{"formula": "gaseous WCl5(NEt2)⁺", "case": "doublet, cation of: pentachloro(diethylamido)tungsten", "xc": "ωB97X-D3(BJ)", "remark": "the ion is at best metastable", "highest Cl Hirshfeld spin population": 0.04, "sum of Hirshfeld atomic spin populations over the diethylamido ligand": 0.93}
{"formula": "gaseous LaCl3(PMe3)⁻", "case": "doublet, anion of: trichloro(trimethylphosphine)lanthanum", "xc": "ωB97X-D3(BJ)", "highest Cl Hirshfeld spin population": 0.02, "Hirshfeld spin population on the PMe3 ligand": 0.15}